La$_{5}$V$_{3}$O$_{7}$Se$_{6}$ in Pmmn, orthorhombic was studied in DFT-r2SCAN, where its V–O nearest-neighbor distance equals 1.81 Å, its La–O nearest-neighbor distance equals 2.36 Å and its V–Se nearest-neighbor distance equals 2.53 Å.
Within DFT-r2SCAN, Sc$_{2}$Ti$_{4}$N$_{3}$S$_{3}$ in C2/c, monoclinic is found to have a Ti–N nearest-neighbor distance of 2.13 Å, a Sc–N nearest-neighbor distance of 2.21 Å and a Ti–S nearest-neighbor distance of 2.55 Å.
TiGeSi in C2/c was studied in DFT-r2SCAN, where its minimum Si–Si interatomic distance equals 2.56 Å and its Ti–Ge nearest-neighbor distance equals 2.58 Å.
Within DFT-r2SCAN, Ca$_{2}$NiZn$_{7}$ in P$\bar{4}$m2, tetragonal is found to have a Ni–Zn nearest-neighbor distance of 2.46 Å, a minimum Zn–Zn interatomic distance of 2.46 Å and a Ca–Zn nearest-neighbor distance of 3.11 Å.
Ti$_{3}$Pd$_{4}$Au$_{2}$ in P$\bar{1}$, triclinic was studied in DFT-r2SCAN, where its Ti–Pd nearest-neighbor distance equals 2.65 Å and its Ti–Au nearest-neighbor distance equals 2.75 Å.
Zr$_{4}$FePt in P4/mcc, tetragonal was studied in DFT-r2SCAN, where its minimum Fe–Fe interatomic distance equals 2.74 Å, its minimum Pt–Pt interatomic distance equals 2.74 Å and its Zr–Fe nearest-neighbor distance equals 2.76 Å.
Sc2Ir3Si in R-3m was studied in DFT-r2SCAN, where its Ir–Si nearest-neighbor distance equals 2.45 Å and its Sc–Ir nearest-neighbor distance equals 2.82 Å.
Y$_{2}$PdAl in P4/mmm, tetragonal was studied in DFT-r2SCAN, where its Y–Pd nearest-neighbor distance equals 3.03 Å and its Y–Al nearest-neighbor distance equals 3.13 Å.
Within r2SCAN+U, YFe$_{2}$O$_{4}$ in P$\bar{1}$, triclinic is found to have a Fe–O nearest-neighbor distance of 1.95 Å and an Y–O nearest-neighbor distance of 2.24 Å.
Within DFT-r2SCAN, Ti$_{3}$Co$_{2}$Ni in P4/mmm, tetragonal is found to have a Ti–Co nearest-neighbor distance of 2.57 Å and a Ti–Ni nearest-neighbor distance of 2.59 Å.
Within DFT-r2SCAN, Ba$_{2}$MgZn in P4/mmm, tetragonal is found to have a Ba–Mg nearest-neighbor distance of 3.66 Å and a Ba–Zn nearest-neighbor distance of 3.66 Å.
CaNiIr in Imma, orthorhombic was studied in DFT-r2SCAN, where its minimum Ni–Ni interatomic distance equals 2.57 Å, its Ni–Ir nearest-neighbor distance equals 2.59 Å and its Ca–Ir nearest-neighbor distance equals 3.03 Å.
Within DFT-r2SCAN, TlScSiS4 in P21/m is found to have a Si–S nearest-neighbor distance of 2.10 Å, a Sc–S nearest-neighbor distance of 2.56 Å and a Tl–S nearest-neighbor distance of 3.07 Å.
Within r2SCAN+U, LaMnPoO$_{6}$ in C2/c, monoclinic is found to have a Mn–O nearest-neighbor distance of 1.94 Å, a Po–O nearest-neighbor distance of 2.00 Å and a La–O nearest-neighbor distance of 2.42 Å.
RbPbTmBr$_{6}$ in P312, trigonal was studied in r2SCAN+rVV10, where its Tm–Br nearest-neighbor distance equals 2.76 Å, its Pb–Br nearest-neighbor distance equals 3.01 Å and its Rb–Br nearest-neighbor distance equals 3.37 Å.
CsAlW$_{2}$O$_{8}$ (cesium aluminum tungstate) in P$\bar{3}$m1, trigonal was studied in DFT-r2SCAN, where its W–O nearest-neighbor distance equals 1.74 Å, its Al–O nearest-neighbor distance equals 1.89 Å and its Cs–O nearest-neighbor distance equals 3.30 Å.
Within DFT-r2SCAN, K$_{3}$PaNp$_{2}$O$_{9}$ in P$\bar{3}$m1, trigonal is found to have a Np–O nearest-neighbor distance of 2.14 Å, a Pa–O nearest-neighbor distance of 2.17 Å and a K–O nearest-neighbor distance of 3.02 Å.
Within r2SCAN+rVV10, Hg$_{3}$SeS in P2$_{1}$/m, monoclinic is found to have a Hg–S nearest-neighbor distance of 2.46 Å, a Hg–Se nearest-neighbor distance of 2.56 Å and a minimum Hg–Hg interatomic distance of 3.01 Å.
Within r2SCAN+rVV10, LiGdPo$_{2}$ in R$\bar{3}$m, rhombohedral is found to have a Li–Po nearest-neighbor distance of 3.10 Å and a Gd–Po nearest-neighbor distance of 3.18 Å.
Within DFT-r2SCAN, CsCo$_{2}$S$_{2}$ in I4/mmm, tetragonal is found to have a Co–S nearest-neighbor distance of 2.34 Å and a Cs–S nearest-neighbor distance of 3.51 Å.
C$_{6}$H$_{15}$Cl$_{2}$N in P$\bar{1}$, triclinic was studied in r2SCAN+rVV10, where its H–N nearest-neighbor distance equals 1.06 Å, its C–H nearest-neighbor distance equals 1.09 Å, its C–Cl nearest-neighbor distance equals 1.80 Å and its H–Cl nearest-neighbor distance equals 2.01 Å.
Within DFT-r2SCAN, Sm$_{3}$Co$_{2}$Ge$_{3}$ in Cmcm, orthorhombic is found to have a Co–Ge nearest-neighbor distance of 2.40 Å and a Sm–Ge nearest-neighbor distance of 2.97 Å.
Ba3Sr3As4P2 in P-62m was studied in r2SCAN+rVV10, where its minimum P–P interatomic distance equals 2.31 Å, its minimum As–As interatomic distance equals 2.49 Å, its Sr–As nearest-neighbor distance equals 3.18 Å and its Ba–P nearest-neighbor distance equals 3.20 Å.
Sr2Pt4Ge3As in P-4m2 was studied in DFT-r2SCAN, where its Pt–Ge nearest-neighbor distance equals 2.52 Å, its Pt–As nearest-neighbor distance equals 2.54 Å and its Sr–Ge nearest-neighbor distance equals 3.30 Å.